Relaxed structures from a DFT study of a C vacancy near the interface of SiO2 on the polar faces of 4H-SiC (model 3)

They can include metastable forms and reference structures, such as a clean host or a free molecule. Learned potentials proposed many of the starting structures, and made any amorphous part.

A periodic cell (C90H8O62Si119, charge -2), relaxed in r2SCAN:
279
Lattice="11.0972 0 0 -0.4268 11.089 0 -0.2774 0.1456 26.3739" pbc="T T T"
C 4.141 4.477 0.594
C 3.294 7.464 0.59
C 0.054 0.032 0.734
C 8.051 0.768 0.654
C 5.045 1.502 0.683
C 1.975 2.163 0.731
C 10.152 2.991 0.708
C 7.153 3.745 0.658
C 1.179 5.202 0.742
C 6.333 6.69 0.742
C 5.528 9.622 0.672
C 9.322 5.948 0.775
C 0.354 8.154 0.785
C 8.532 8.969 0.802
C 2.431 10.388 0.829
Si 3.729 2.728 1.225
Si 9.79 1.247 1.272
Si 6.755 2.006 1.301
Si 0.746 3.477 1.332
Si 8.872 4.221 1.308
Si 5.871 4.963 1.3
Si 2.89 5.717 1.278
Si 8.053 7.189 1.328
Si 5.036 7.915 1.31
Si 4.204 10.863 1.282
Si -0.082 6.437 1.369
Si 2.048 8.637 1.381
Si 10.25 9.426 1.406
Si 7.195 10.165 1.368
Si 1.643 0.525 1.612
C 3.731 2.735 3.137
C 9.746 1.258 3.188
C 6.748 1.996 3.172
C 0.766 3.477 3.217
C 8.879 4.214 3.187
C 5.886 4.952 3.174
C 2.917 5.705 3.183
C -0.071 6.44 3.244
C 8.042 7.207 3.2
C 5.035 7.908 3.201
C 7.185 10.143 3.229
C 4.186 10.86 3.189
C 2.063 8.642 3.26
C 10.198 9.408 3.274
C 1.629 0.521 3.397
Si 6.319 0.278 3.847
Si 8.451 2.496 3.835
Si 5.449 3.221 3.798
Si 2.478 3.975 3.831
Si 7.61 5.461 3.816
Si 3.361 1.024 3.884
Si 0.327 1.774 3.906
Si 10.584 4.716 3.859
Si 4.626 6.173 3.863
Si 1.64 6.916 3.884
Si 9.749 7.676 3.879
Si 6.748 8.411 3.852
Si 3.77 9.137 3.873
Si 0.789 9.864 3.948
Si 8.897 10.636 3.874
C 6.315 0.267 5.726
C 8.439 2.507 5.724
C 5.44 3.192 5.653
C 2.479 3.973 5.728
C 10.598 4.723 5.739
C 7.639 5.478 5.668
C 6.748 8.409 5.738
C 3.339 1.012 5.763
C 0.33 1.771 5.78
C 4.654 6.15 5.771
C 1.654 6.918 5.77
C 9.751 7.684 5.762
C 3.772 9.13 5.762
C 0.784 9.877 5.815
C 8.884 10.636 5.759
Si 1.62 0.534 6.409
Si 9.71 1.286 6.383
Si 6.715 2.009 6.36
Si 3.755 2.746 6.372
Si 0.768 3.502 6.39
Si 8.875 4.25 6.368
Si 5.991 4.86 6.396
Si 2.944 5.678 6.404
Si -0.066 6.445 6.392
Si 8.035 7.186 6.373
Si 5.057 7.879 6.4
Si 2.07 8.64 6.42
Si 10.161 9.405 6.416
Si 7.166 10.136 6.376
Si 4.189 10.863 6.386
C 6.653 2.067 8.207
C 3.672 2.711 8.246
C 8.815 4.311 8.215
C 8.074 7.267 8.248
C 1.587 0.536 8.296
C 9.691 1.303 8.251
C 0.732 3.513 8.275
C 2.948 5.675 8.288
C -0.056 6.476 8.278
C 5.058 7.869 8.281
C 2.06 8.649 8.306
C 10.162 9.437 8.301
C 7.154 10.166 8.259
C 4.159 10.855 8.263
Si 6.709 4.183 8.646
Si 7.952 0.859 8.839
Si 4.988 1.528 8.847
Si 10.97 0.076 8.921
Si 2.006 2.27 8.912
Si 10.063 3.055 8.852
Si 1.21 5.227 8.913
Si 9.305 5.993 8.857
Si 6.422 6.624 8.932
Si 3.347 7.397 8.932
Si 0.342 8.197 8.94
Si 8.454 8.949 8.913
Si 5.455 9.626 8.884
Si 2.455 10.387 8.913
Si 4.245 4.38 8.955
C 7.082 3.832 10.64
C 7.967 0.811 10.719
C 4.957 1.552 10.745
C 10.103 3.025 10.741
C 10.958 0.088 10.838
C 2.008 2.296 10.829
C 1.152 5.257 10.818
C 9.297 6.019 10.757
C 6.312 6.77 10.823
C 8.443 8.94 10.835
C 5.424 9.671 10.774
C 2.435 10.415 10.814
C 4.089 4.492 10.861
C 3.292 7.436 10.851
C 0.324 8.227 10.867
Si 6.684 2.098 11.224
Si 8.802 4.282 11.254
Si 5.836 5.02 11.323
Si 1.582 0.572 11.433
Si 9.631 1.326 11.4
Si 0.699 3.531 11.397
Si 5.015 7.948 11.412
Si 7.135 10.176 11.371
Si 4.152 10.916 11.381
Si 3.723 2.79 11.48
Si 2.841 5.706 11.496
Si -0.114 6.495 11.451
Si 8.009 7.194 11.451
Si 2.038 8.705 11.491
Si 10.131 9.461 11.504
C 6.685 2.042 13.061
C 8.868 4.289 13.106
C 5.824 5.023 13.158
C 1.582 0.608 13.327
C 9.585 1.329 13.338
C 0.679 3.54 13.293
C 5 7.917 13.295
C 7.117 10.145 13.258
C 4.166 10.91 13.278
C -0.087 6.514 13.385
C 8.015 7.145 13.392
C 2.057 8.744 13.444
C 3.762 2.797 13.476
C 2.834 5.704 13.471
C 10.132 9.488 13.48
Si 6.302 0.379 13.746
Si 0.209 1.817 13.83
Si 8.254 2.687 13.83
Si 6.719 8.386 13.848
Si 3.336 1.045 13.923
Si 5.623 3.327 13.893
Si 10.477 4.784 13.862
Si 7.512 5.294 13.887
Si 4.606 6.172 13.881
Si 2.359 3.937 14.046
Si 1.621 7.018 14.045
Si 9.699 7.712 14.025
Si 3.829 9.194 13.973
Si 8.754 10.694 13.983
Si 0.778 10.015 14.065
C 7.154 3.742 15.111
O 6.422 0.598 15.374
O 0.064 1.869 15.451
O 10.198 4.856 15.513
O 4.824 5.992 15.506
H 9.717 7.69 15.512
O 6.682 8.305 15.485
O 3.392 0.853 15.555
O 4.188 9.183 15.622
O 8.436 10.715 15.631
O 2.011 3.657 15.694
O 1.728 7.214 15.698
O 0.974 10.256 15.726
H 7.173 3.723 16.196
Si 7.083 11.142 16.431
Si 0.977 2.655 16.516
Si 5.521 8.792 16.498
Si 2.359 0.18 16.593
Si 10.494 4.893 17.091
Si 4.695 6.096 17.092
Si 1.838 6.764 17.24
O 1.666 1.458 17.35
O 6.269 10.005 17.284
O 7.887 1.237 17.457
O -0.044 3.43 17.513
O 0.579 5.86 17.544
O 3.165 5.905 17.529
O 5.193 7.584 17.533
O 5.504 4.913 17.828
O 2.683 10.541 17.82
O 9.304 5.509 18.02
O 1.799 7.866 18.433
Si 7.594 1.686 18.953
O 7.034 3.201 19.029
Si 5.717 4.122 19.213
Si 9.619 6.263 19.444
Si 2.568 10.533 19.428
O 10.492 7.65 19.459
O 4.463 3.178 19.624
O 6.522 0.7 19.686
Si 0.898 8.22 19.738
O 8.99 1.611 19.778
O 3.829 9.621 19.913
O 1.151 9.832 19.872
O 8.17 6.66 20.025
O 3.064 0.939 20.073
O 10.417 5.156 20.342
O 5.965 5.216 20.379
O 5.881 7.876 20.513
Si 3.847 2.185 20.758
Si 6.765 6.554 20.804
Si 4.774 8.94 21.034
O 1.352 7.617 21.187
Si 6.279 0.61 21.298
Si 9.059 1.678 21.385
O 5.029 1.557 21.676
O 2.916 3.053 21.747
O 5.578 10.168 21.744
O 9.436 3.17 21.835
Si 10.36 4.489 21.812
O 10.129 0.635 21.987
O 7.608 1.233 21.98
O 3.812 8.134 22.041
O 2.806 5.7 22.09
Si 2.473 7.275 22.309
O 0.7 4.157 22.445
O 7.1 6.403 22.384
Si 2.304 4.257 22.629
O 9.634 5.564 22.75
O 8.755 9.616 23.24
Si 8.255 5.991 23.431
Si 9.513 11.039 23.437
O 2.027 7.589 23.869
O -0.114 11.005 24.101
O 2.72 4.18 24.203
O 8.682 7.266 24.306
O 9.035 0.821 24.438
Si 8.073 8.73 24.417
O 7.779 4.885 24.472
O 6.467 8.604 24.507
O 7.147 2.409 24.645
O 5.292 4.12 24.59
O 4.087 6.39 24.742
O 3.98 9.091 24.68
O 5.974 11.082 24.655
Si 3.934 4.809 25.113
Si 3.185 7.716 25.066
Si 7.605 0.974 25.187
Si 6.769 3.856 25.191
Si 5.402 9.655 25.199
Si 0.835 0.369 25.561
O 1.374 1.943 25.68
O 8.559 9.438 25.773
O 1.76 10.523 25.774
H 4.771 1.624 25.958
H 9.916 3.153 25.984
H 0.856 5.347 26.017
H 6.066 6.838 26.022
H 9.094 6.109 26.061
H 0.08 8.314 26.062

A periodic cell (C90H8O62Si119, charge -1, net moment 1 μB), relaxed in r2SCAN:
279
Lattice="11.0972 0 0 -0.4268 11.089 0 -0.2774 0.1456 26.3739" pbc="T T T"
C 4.144 4.477 0.601
C 3.296 7.463 0.598
C 0.057 0.032 0.736
C 8.053 0.766 0.658
C 5.048 1.501 0.688
C 1.979 2.162 0.735
C 10.156 2.991 0.711
C 7.156 3.744 0.663
C 5.528 9.619 0.68
C 1.185 5.204 0.751
C 9.325 5.948 0.778
C 6.334 6.688 0.752
C 0.356 8.154 0.787
C 8.534 8.966 0.805
C 2.433 10.387 0.831
Si 3.733 2.729 1.226
Si 9.793 1.244 1.267
Si 6.758 2.004 1.299
Si 0.751 3.477 1.33
Si 8.875 4.221 1.305
Si 5.873 4.961 1.302
Si 2.897 5.719 1.285
Si 8.055 7.187 1.33
Si 5.035 7.912 1.317
Si 4.206 10.861 1.281
Si -0.079 6.438 1.369
Si 2.05 8.637 1.38
Si 10.251 9.426 1.403
Si 7.197 10.162 1.366
Si 1.645 0.524 1.612
C 3.738 2.737 3.146
C 9.751 1.256 3.188
C 6.751 1.993 3.178
C 0.772 3.477 3.219
C 8.885 4.213 3.191
C 5.891 4.95 3.184
C 2.925 5.708 3.2
C -0.069 6.442 3.248
C 8.043 7.203 3.208
C 5.034 7.903 3.218
C 7.187 10.139 3.232
C 4.186 10.86 3.193
C 2.062 8.644 3.262
C 10.199 9.407 3.276
C 1.634 0.522 3.4
Si 6.32 0.272 3.84
Si 8.459 2.491 3.825
Si 5.456 3.222 3.801
Si 2.483 3.977 3.833
Si 7.613 5.457 3.816
Si 3.364 1.027 3.884
Si 0.331 1.774 3.902
Si 10.592 4.716 3.852
Si 4.637 6.164 3.884
Si 1.641 6.92 3.883
Si 9.748 7.677 3.878
Si 6.748 8.408 3.852
Si 3.767 9.139 3.872
Si 0.788 9.867 3.946
Si 8.899 10.634 3.869
C 6.316 0.257 5.725
C 8.449 2.499 5.72
C 5.455 3.189 5.668
C 2.486 3.979 5.733
C 10.61 4.724 5.738
C 7.651 5.468 5.678
C 6.743 8.404 5.743
C 3.342 1.024 5.769
C 0.335 1.774 5.779
C 4.676 6.131 5.824
C 1.651 6.927 5.772
C 9.743 7.683 5.767
C 3.765 9.136 5.763
C 0.778 9.885 5.816
C 8.883 10.634 5.758
Si 6.728 1.986 6.333
Si 8.901 4.239 6.34
Si 1.622 0.541 6.407
Si 9.72 1.277 6.376
Si 3.764 2.76 6.373
Si 0.779 3.502 6.386
Si 6.045 4.82 6.431
Si 2.934 5.688 6.408
Si -0.07 6.451 6.39
Si 8.025 7.179 6.372
Si 5.047 7.891 6.402
Si 2.06 8.651 6.418
Si 10.156 9.404 6.414
Si 7.168 10.128 6.371
Si 4.185 10.869 6.384
C 9.703 1.291 8.248
C 6.691 2.025 8.203
C 8.857 4.274 8.209
C 1.596 0.559 8.297
C 3.722 2.784 8.253
C 0.748 3.519 8.274
C 2.881 5.724 8.288
C -0.091 6.482 8.277
C 8.004 7.214 8.253
C 5.005 7.934 8.28
C 2.032 8.677 8.305
C 10.14 9.428 8.301
C 7.149 10.151 8.256
C 4.153 10.891 8.262
Si 6.986 3.907 8.589
Si 7.985 0.813 8.847
Si 10.976 0.069 8.924
Si 4.987 1.549 8.855
Si 2.033 2.296 8.915
Si 10.11 3.024 8.86
Si 1.176 5.243 8.919
Si 9.284 5.993 8.864
Si 6.277 6.674 8.929
Si 3.303 7.438 8.933
Si 0.321 8.203 8.943
Si 8.43 8.921 8.915
Si 5.438 9.66 8.889
Si 2.448 10.408 8.916
Si 4.191 4.52 8.965
C 7.082 3.827 10.581
C 7.972 0.804 10.719
C 4.957 1.558 10.744
C 10.109 3.019 10.74
C 10.958 0.087 10.838
C 2.012 2.304 10.828
C 1.143 5.262 10.821
C 9.29 6.017 10.755
C 6.295 6.768 10.806
C 3.278 7.449 10.849
C 8.434 8.933 10.833
C 5.418 9.678 10.775
C 2.432 10.423 10.814
C 4.083 4.506 10.852
C 0.315 8.23 10.868
Si 6.683 2.082 11.22
Si 8.816 4.281 11.251
Si 5.828 5.024 11.297
Si 1.58 0.578 11.437
Si 9.635 1.32 11.409
Si 0.703 3.535 11.405
Si 8 7.192 11.447
Si 4.999 7.954 11.412
Si 7.13 10.17 11.378
Si 4.147 10.92 11.387
Si 3.722 2.797 11.481
Si 2.831 5.721 11.502
Si -0.119 6.5 11.46
Si 2.027 8.715 11.495
Si 10.125 9.46 11.509
C 6.687 2.045 13.047
C 8.863 4.286 13.092
C 5.828 5.018 13.128
C 1.579 0.613 13.326
C 9.584 1.329 13.34
C 0.676 3.543 13.293
C 4.996 7.917 13.288
C 7.114 10.145 13.258
C 4.164 10.915 13.277
C -0.092 6.515 13.388
C 8.007 7.143 13.381
C 2.052 8.751 13.439
C 3.762 2.802 13.468
C 2.833 5.708 13.466
C 10.127 9.489 13.48
Si 6.301 0.38 13.745
Si 0.208 1.819 13.836
Si 8.253 2.687 13.827
Si 6.714 8.387 13.849
Si 3.334 1.049 13.926
Si 5.622 3.33 13.882
Si 10.472 4.785 13.865
Si 7.509 5.294 13.874
Si 4.608 6.168 13.872
Si 2.357 3.94 14.049
Si 1.619 7.025 14.048
Si 9.691 7.713 14.025
Si 3.825 9.196 13.973
Si 8.751 10.694 13.99
Si 0.775 10.02 14.069
C 7.148 3.746 15.097
O 6.429 0.615 15.367
O 0.061 1.875 15.454
O 10.169 4.845 15.506
O 4.843 5.973 15.489
H 9.696 7.688 15.51
O 6.678 8.3 15.48
O 3.391 0.858 15.554
O 4.187 9.184 15.613
O 8.43 10.713 15.631
O 2.01 3.657 15.688
O 1.739 7.233 15.692
O 0.974 10.263 15.723
H 7.164 3.729 16.182
Si 7.079 11.147 16.435
Si 0.976 2.66 16.52
Si 5.516 8.787 16.497
Si 2.361 0.183 16.599
Si 10.481 4.897 17.087
Si 4.695 6.081 17.08
Si 1.84 6.766 17.234
O 1.667 1.462 17.349
O 6.258 10.007 17.274
O 7.885 1.239 17.457
O -0.044 3.44 17.509
O 0.566 5.875 17.503
O 3.16 5.89 17.497
O 5.184 7.573 17.518
O 5.502 4.901 17.819
O 2.684 10.54 17.819
O 9.297 5.51 18.021
O 1.809 7.85 18.439
Si 7.594 1.686 18.958
O 7.034 3.201 19.026
Si 5.715 4.119 19.212
Si 9.617 6.263 19.448
Si 2.571 10.531 19.43
O 10.495 7.646 19.453
O 4.461 3.175 19.621
O 6.524 0.697 19.687
Si 0.9 8.214 19.741
O 8.992 1.61 19.777
O 3.833 9.618 19.911
O 1.154 9.825 19.866
O 8.17 6.662 20.033
O 3.065 0.936 20.073
O 10.42 5.153 20.338
O 5.961 5.219 20.37
O 5.879 7.874 20.518
Si 3.847 2.184 20.759
Si 6.763 6.552 20.807
Si 4.773 8.94 21.038
O 1.349 7.614 21.191
Si 6.28 0.61 21.299
Si 9.061 1.677 21.386
O 5.031 1.558 21.675
O 2.918 3.053 21.749
O 5.577 10.168 21.747
O 9.439 3.168 21.834
Si 10.363 4.488 21.81
O 10.131 0.634 21.989
O 7.61 1.231 21.981
O 3.807 8.14 22.046
O 2.81 5.7 22.096
Si 2.472 7.274 22.312
O 0.702 4.159 22.447
O 7.094 6.392 22.387
Si 2.305 4.257 22.629
O 9.634 5.565 22.746
O 8.755 9.615 23.246
Si 8.256 5.987 23.429
Si 9.515 11.037 23.436
O 2.027 7.586 23.875
O -0.112 11.003 24.103
O 2.72 4.18 24.207
O 8.68 7.26 24.309
O 9.039 0.818 24.445
Si 8.074 8.725 24.419
O 7.787 4.88 24.478
O 6.468 8.599 24.518
O 5.295 4.12 24.598
O 7.145 2.405 24.654
O 3.978 9.091 24.689
O 5.975 11.078 24.665
O 4.092 6.391 24.753
Si 3.935 4.809 25.113
Si 3.185 7.715 25.067
Si 7.607 0.971 25.187
Si 6.772 3.855 25.191
Si 5.403 9.651 25.202
Si 0.84 0.368 25.558
O 1.381 1.942 25.687
O 8.564 9.43 25.778
O 1.762 10.521 25.778
H 4.773 1.624 25.963
H 9.919 3.155 25.986
H 0.869 5.352 26.025
H 6.064 6.838 26.032
H 9.094 6.112 26.064
H 0.082 8.312 26.063

A periodic cell (C90H8O62Si119), relaxed in r2SCAN:
279
Lattice="11.0972 0 0 -0.4268 11.089 0 -0.2774 0.1456 26.3739" pbc="T T T"
C 4.096 4.49 0.592
C 3.245 7.48 0.577
C 0.006 0.044 0.742
C 8.005 0.777 0.666
C 5.002 1.517 0.687
C 1.924 2.177 0.736
C 10.09 3.009 0.736
C 7.108 3.758 0.673
C 1.12 5.214 0.729
C 5.484 9.638 0.668
C 9.262 5.959 0.799
C 6.285 6.7 0.757
C 0.303 8.167 0.785
C 8.479 8.971 0.829
C 2.388 10.405 0.834
Si 3.683 2.743 1.214
Si 2.833 5.732 1.246
Si 9.741 1.256 1.272
Si 6.712 2.018 1.299
Si 0.692 3.492 1.327
Si 8.811 4.24 1.337
Si 5.821 4.973 1.297
Si 4.985 7.935 1.292
Si 4.164 10.876 1.274
Si -0.137 6.45 1.359
Si 7.995 7.19 1.36
Si 2.002 8.652 1.364
Si 10.199 9.438 1.404
Si 7.145 10.175 1.369
Si 1.594 0.537 1.609
C 3.684 2.745 3.142
C 9.7 1.268 3.198
C 6.703 2.012 3.186
C 0.71 3.492 3.22
C 8.81 4.237 3.238
C 5.818 4.966 3.188
C 2.848 5.721 3.158
C -0.13 6.452 3.242
C 4.986 7.932 3.188
C 7.139 10.153 3.243
C 4.147 10.876 3.192
C 7.979 7.194 3.253
C 2.016 8.66 3.252
C 10.147 9.413 3.282
C 1.582 0.532 3.398
Si 6.278 0.294 3.848
Si 8.411 2.502 3.84
Si 5.399 3.235 3.792
Si 2.425 3.991 3.809
Si 4.546 6.206 3.81
Si 3.314 1.029 3.868
Si 0.283 1.785 3.899
Si 10.531 4.732 3.861
Si 7.51 5.456 3.882
Si 1.578 6.939 3.854
Si 9.694 7.683 3.883
Si 6.696 8.424 3.855
Si 3.723 9.155 3.857
Si 0.741 9.875 3.938
Si 8.855 10.644 3.873
C 6.29 0.296 5.747
C 8.415 2.512 5.74
C 5.388 3.203 5.674
C 2.433 3.99 5.714
C 4.526 6.219 5.696
C 1.573 6.953 5.742
C 3.299 1.008 5.75
C 0.3 1.78 5.779
C 10.537 4.74 5.754
C 7.468 5.444 5.833
C 9.686 7.68 5.773
C 6.704 8.422 5.751
C 3.735 9.154 5.759
C 0.741 9.886 5.811
C 8.854 10.643 5.766
Si 6.7 2.038 6.349
Si 3.7 2.729 6.335
Si 2.839 5.726 6.344
Si 1.588 0.537 6.398
Si 9.695 1.284 6.384
Si 0.732 3.509 6.377
Si 8.829 4.243 6.377
Si 5.652 4.903 6.408
Si -0.118 6.464 6.386
Si 7.975 7.189 6.394
Si 5.01 7.904 6.375
Si 2.031 8.662 6.403
Si 10.126 9.405 6.413
Si 7.144 10.149 6.375
Si 4.163 10.879 6.378
C 6.705 2.14 8.235
C 3.706 2.718 8.211
C 2.857 5.734 8.228
C 1.605 0.546 8.292
C 9.717 1.294 8.261
C 0.767 3.513 8.266
C 8.92 4.278 8.252
C -0.064 6.489 8.277
C 8.074 7.241 8.27
C 5.069 7.829 8.268
C 2.064 8.673 8.293
C 10.164 9.431 8.305
C 7.163 10.169 8.263
C 4.188 10.872 8.259
Si 4.161 4.471 8.662
Si 10.996 0.064 8.931
Si 8.004 0.837 8.868
Si 5.016 1.544 8.859
Si 2.036 2.274 8.908
Si 10.162 3.01 8.883
Si 7.207 3.94 8.903
Si 1.187 5.237 8.905
Si 9.347 6.008 8.893
Si 3.336 7.42 8.912
Si 0.355 8.206 8.946
Si 8.469 8.948 8.935
Si 5.474 9.619 8.887
Si 2.474 10.403 8.911
Si 6.463 6.622 8.957
C 8.02 0.786 10.738
C 5.021 1.541 10.741
C 7.201 3.77 10.743
C 4.221 4.509 10.661
C -0.094 0.079 10.844
C 2.069 2.301 10.813
C 10.173 3.004 10.761
C 1.206 5.248 10.802
C 9.351 5.999 10.78
C 6.369 6.741 10.81
C 3.33 7.442 10.82
C 8.484 8.924 10.847
C 5.466 9.653 10.769
C 2.476 10.416 10.805
C 0.362 8.221 10.868
Si 6.743 2.034 11.289
Si 8.917 4.262 11.332
Si 5.907 5.002 11.313
Si 1.631 0.573 11.435
Si 9.687 1.306 11.434
Si 3.798 2.803 11.414
Si 0.767 3.526 11.41
Si 2.92 5.705 11.424
Si 5.05 7.932 11.404
Si 7.176 10.15 11.394
Si 4.194 10.9 11.384
Si -0.05 6.489 11.47
Si 8.068 7.18 11.473
Si 2.078 8.706 11.488
Si 10.177 9.452 11.524
C 6.735 2.011 13.1
C 8.931 4.27 13.15
C 5.871 4.998 13.13
C 1.63 0.605 13.318
C 0.733 3.533 13.289
C 5.049 7.897 13.276
C 7.162 10.125 13.27
C 4.214 10.898 13.268
C 9.635 1.314 13.362
C 3.817 2.804 13.413
C 2.898 5.684 13.4
C -0.032 6.5 13.392
C 8.061 7.127 13.395
C 2.107 8.736 13.423
C 10.182 9.476 13.49
Si 6.343 0.347 13.777
Si 0.265 1.812 13.846
Si 3.386 1.046 13.899
Si 8.303 2.668 13.87
Si 5.665 3.314 13.891
Si 10.54 4.772 13.895
Si 7.556 5.279 13.893
Si 4.651 6.153 13.864
Si 6.762 8.367 13.859
Si 2.418 3.931 14.021
Si 1.687 7.005 14.021
Si 9.752 7.699 14.038
Si 3.876 9.179 13.967
Si 8.8 10.675 14.009
Si 0.836 10.01 14.068
C 7.178 3.741 15.117
O 6.46 0.562 15.395
O 3.455 0.878 15.526
O 0.126 1.89 15.46
O 10.227 4.826 15.523
O 4.849 5.952 15.48
H 9.758 7.669 15.521
O 6.715 8.265 15.485
O 4.239 9.171 15.602
O 8.474 10.689 15.644
O 2.091 3.66 15.661
O 1.839 7.196 15.659
O 1.055 10.264 15.712
H 7.183 3.736 16.202
Si 1.06 2.673 16.518
Si 5.554 8.76 16.504
Si 7.122 11.111 16.461
Si 2.443 0.192 16.586
Si 10.534 4.895 17.106
Si 4.715 6.052 17.078
Si 1.889 6.768 17.22
O 1.752 1.472 17.333
O 6.31 9.962 17.292
O 7.92 1.212 17.469
O 0.062 3.458 17.522
O 0.584 5.924 17.474
O 3.184 5.863 17.508
O 5.205 7.544 17.512
O 5.531 4.871 17.796
O 2.766 10.549 17.803
O 9.337 5.482 18.034
O 1.852 7.871 18.403
Si 7.611 1.671 18.965
O 7.053 3.185 19.015
Si 5.738 4.108 19.204
Si 9.641 6.271 19.448
O 10.526 7.649 19.416
Si 2.603 10.537 19.415
O 4.48 3.177 19.619
O 6.536 0.685 19.691
Si 0.927 8.228 19.7
O 9.005 1.606 19.788
O 1.171 9.841 19.813
O 3.846 9.615 19.919
O 8.192 6.681 20.016
O 3.081 0.942 20.055
O 5.99 5.224 20.343
O 10.435 5.177 20.362
O 5.897 7.878 20.514
Si 3.857 2.186 20.753
Si 6.785 6.557 20.791
Si 4.788 8.935 21.044
O 1.377 7.633 21.15
Si 6.283 0.606 21.304
Si 9.056 1.689 21.395
O 5.033 1.553 21.674
O 2.925 3.054 21.74
O 9.42 3.187 21.834
Si 10.362 4.494 21.823
O 5.586 10.165 21.759
O 10.118 0.646 22.009
O 7.605 1.241 21.989
O 3.827 8.124 22.049
O 2.794 5.698 22.085
Si 2.474 7.277 22.288
O 0.698 4.135 22.446
O 7.113 6.383 22.372
Si 2.299 4.252 22.617
O 9.651 5.566 22.781
O 8.71 9.624 23.262
Si 8.258 5.987 23.434
Si 9.478 11.042 23.446
O 2.003 7.597 23.844
O -0.151 10.992 24.115
O 2.706 4.181 24.199
O 8.652 7.266 24.322
Si 8.033 8.726 24.428
O 9.012 0.824 24.466
O 7.778 4.887 24.488
O 6.426 8.601 24.52
O 5.277 4.148 24.599
O 7.114 2.418 24.665
O 3.936 9.114 24.681
O 5.945 11.091 24.657
O 4.061 6.408 24.752
Si 3.146 7.732 25.042
Si 3.908 4.824 25.101
Si 7.573 0.981 25.188
Si 6.75 3.873 25.193
Si 5.365 9.666 25.187
Si 0.792 0.382 25.559
O 1.32 1.961 25.691
O 8.508 9.42 25.8
O 1.722 10.547 25.783
H 4.736 1.639 25.961
H 9.831 3.188 26.011
H 0.782 5.352 26.004
H 6.038 6.848 26.037
H 9.005 6.116 26.084
H 0.024 8.326 26.061
